DFT results

## alpha-cristobalite SiO2 (101) surface carrying 4.9 × 10¹⁴ single silanols/cm², band of the bend of OH bonded to Si (mixed with the Si-O stretch of OH bonded to Si; motion of the slab's own bonds; one mode per cell) at the reacting site before the step O-H* + BCl3 → O-BCl2* + HCl, simulation cell of 1.6 nm²
rev-vdW-DF2 results
remark: such values missed their lab check in r2SCAN+rVV10
harmonic wavenumber: 976 cm-1